{"compound": "Ag₃Hg₂In₃Se₈", "space_group": "P4̄", "method": "hybrid DFT (HSE06)", "hole eff. mass (directional harmonic avg.) [mₑ]": 0.180}
{"compound": "Cd₄MgZnS₆", "space_group": "P1", "method": "DFT-LDA", "hole eff. mass (directional harmonic avg.) [mₑ]": 0.327}
{"compound": "CaMgC₃", "space_group": "Pmn2₁", "method": "AM05", "hole eff. mass (directional harmonic avg.) [mₑ]": 1.349, "G_Hill [GPa]": 27.21, "Hill-averaged Young's modulus [GPa]": 72.60, "maximum phonon frequency at Γ (simulation cell) [cm^-1]": 1766, "Poisson's ratio (Voigt–Reuss–Hill average)": 0.334, "longitudinal sound speed in the polycrystalline material [km s⁻¹]": 6.883}
{"compound": "BeZnSn₂As₄", "space_group": "I4̄", "method": "DFT (PBEsol)", "hole eff. mass (directional harmonic avg.) [mₑ]": 0.079, "G_Hill [GPa]": 37.34, "Hill-averaged Young's modulus [GPa]": 93.82, "single-crystal elastic constant C11 [GPa]": 97.06, "single-crystal elastic constant C12 [GPa]": 48.20}
{"compound": "Sc₂TaNbO₈", "space_group": "P2", "method": "DFT (PBEsol)", "remark": "doubtful", "hole eff. mass (directional harmonic avg.) [mₑ]": 2.668}
{"compound": "W4Te5S3", "space_group": "Cm", "method": "r2SCAN+rVV10", "hole eff. mass (directional harmonic avg.) [mₑ]": 1.464, "G_Hill [GPa]": 31.98, "Hill-averaged Young's modulus [GPa]": 77.22, "formation energy referenced to the P63/mmc phases of WS₂ and WTe₂ [meV atom⁻¹]": 34.65, "Poisson's ratio (Voigt–Reuss–Hill average)": 0.207}
{"compound": "ZnGa₂SiAs₄", "space_group": "I4̄2m", "method": "rSCAN", "hole eff. mass (directional harmonic avg.) [mₑ]": 0.183}
{"compound": "Cd₄S₂TeSe", "space_group": "I4̄", "method": "revTPSS", "hole eff. mass (directional harmonic avg.) [mₑ]": 0.248}
{"compound": "SrPb₂B₃P₃O₁₅", "space_group": "C2", "method": "DFT (PBEsol)", "remark": "doubtful", "hole eff. mass (directional harmonic avg.) [mₑ]": 1.843}
{"compound": "Cu₃VS₂Te₂", "space_group": "Cmm2", "method": "DFT (r2SCAN)", "hole eff. mass (directional harmonic avg.) [mₑ]": 0.451}
{"compound": "RaPo₃", "space_group": "P4/mbm", "method": "DFT (PBEsol)", "hole eff. mass (directional harmonic avg.) [mₑ]": 0.345, "G_Hill [GPa]": 19.26, "Hill-averaged Young's modulus [GPa]": 48.13, "single-crystal elastic constant C11 [GPa]": 42.11, "single-crystal elastic constant C12 [GPa]": 25.04}
{"compound": "Ba2Ca2SbBiS", "space_group": "I4mm", "method": "DFT (r2SCAN)", "remark": "doubtful", "hole eff. mass (directional harmonic avg.) [mₑ]": 0.268}
{"compound": "YBiSb₄O₈BrCl", "space_group": "I4mm", "method": "DFT (r2SCAN)", "hole eff. mass (directional harmonic avg.) [mₑ]": 0.779, "G_Hill [GPa]": 42.86, "Hill-averaged Young's modulus [GPa]": 109.0, "formation energy referenced to the I4/mmm phases of Bi₂Sb₄O₈BrCl and Y₂Sb₄O₈BrCl [meV atom⁻¹]": 3.603, "Poisson's ratio (Voigt–Reuss–Hill average)": 0.271, "longitudinal sound speed in the polycrystalline material [km s⁻¹]": 4.568}
{"compound": "cubic CsCdCl₃", "method": "DFT-LDA", "remark": "doubtful", "hole eff. mass (directional harmonic avg.) [mₑ]": 0.580}
{"compound": "Ag2HgSI2", "space_group": "Cmc21", "method": "mBJ", "hole eff. mass (directional harmonic avg.) [mₑ]": 4.410}
{"compound": "kermesite (Sb₂OS₂)", "space_group": "P1̄", "system": "two-dimensional structure, 1-layer-thick film", "method": "DFT (r2SCAN)", "hole eff. mass (directional harmonic avg.) [mₑ]": 2.308}
{"compound": "MgNiO₃", "space_group": "R3̄", "method": "hybrid DFT (HSE06)", "remark": "doubtful", "hole eff. mass (directional harmonic avg.) [mₑ]": 1.474}
{"compound": "Ba₃MgGe₂", "space_group": "Ibam", "method": "r2SCAN+D3(BJ)", "remark": "doubtful: the gap is so narrow that the bands may be inverted", "hole eff. mass (directional harmonic avg.) [mₑ]": 0.364}
{"compound": "WMoSSe₃", "space_group": "P2₁/m", "system": "two-dimensional structure, thickness of 2 layers", "method": "r2SCAN+D3(BJ)-ATM", "hole eff. mass (directional harmonic avg.) [mₑ]": 1.134}
{"compound": "HgVO₃", "space_group": "P1̄", "system": "two-dimensional structure, 1-layer-thick film", "method": "r2SCAN+D3(BJ)", "hole eff. mass (directional harmonic avg.) [mₑ]": 2.395}
{"compound": "Sc₂InAl₂N₅", "space_group": "Imm2", "method": "DFT (r2SCAN)", "hole eff. mass (directional harmonic avg.) [mₑ]": 0.521}
{"compound": "CuAgB2C8N8", "space_group": "F-43m", "method": "revTPSS", "remark": "doubtful", "hole eff. mass (directional harmonic avg.) [mₑ]": 6.210}
{"compound": "HfTeSe₄", "space_group": "C2/m", "system": "two-dimensional structure, thickness of 3 layers", "method": "optB88-vdW", "hole eff. mass (directional harmonic avg.) [mₑ]": 0.164}
{"compound": "CaPb2Br6", "space_group": "C2/m", "system": "sheet, 2 layers", "method": "MS1", "hole eff. mass (directional harmonic avg.) [mₑ]": 2.969}
{"compound": "Zr₃S₂Se₄", "space_group": "R3", "method": "r2SCAN+D3(BJ)", "hole eff. mass (directional harmonic avg.) [mₑ]": 0.641}
{"compound": "ZnCd₃Ga₂N₂O₄", "space_group": "P1", "method": "DFT (r2SCAN)", "hole eff. mass (directional harmonic avg.) [mₑ]": 0.934, "formation energy referenced to the Cmc21 phases of Zn₂GaNO₂ and Cd₂GaNO₂ [meV atom⁻¹]": 8.237}
{"compound": "CaSnCd₂O₄", "space_group": "Pmm2", "method": "DFT (r2SCAN)", "hole eff. mass (directional harmonic avg.) [mₑ]": 1.431}
{"compound": "Pb₃GeSn₈S₈Te₂Se₂", "space_group": "Cm", "method": "DFT (r2SCAN)", "hole eff. mass (directional harmonic avg.) [mₑ]": 0.295}
{"compound": "GaAl₂B₂N₅", "space_group": "Imm2", "method": "TM", "remark": "doubtful", "hole eff. mass (directional harmonic avg.) [mₑ]": 0.690}
{"compound": "AlInGa4SeS5", "space_group": "Cm", "method": "rMS-RPBEl", "hole eff. mass (directional harmonic avg.) [mₑ]": 0.561}
{"compound": "MgCdHgTe₃", "space_group": "Cm", "method": "DFT (r2SCAN)", "hole eff. mass (directional harmonic avg.) [mₑ]": 0.256}
{"compound": "SnGeSeTe", "space_group": "R3m", "method": "WC", "hole eff. mass (directional harmonic avg.) [mₑ]": 0.208}